Simulation summary

1. a single Ag adatom on Cu(110): transition-state theory on r²SCAN+rVV10 (remark: this method missed its lab check on barriers; the prefactor is assumed, and may be tenfold off) per-path rate constant for adatom exchange with a surface atom at 25 °C 68000 s⁻¹, per-path rate constant for adatom exchange with a surface atom at 100 °C 2.1e+06 s⁻¹, per-path rate constant for adatom exchange with a surface atom at 250 °C 1e+08 s⁻¹, per-path rate constant for adatom exchange with a surface atom at 400 °C 8.9e+08 s⁻¹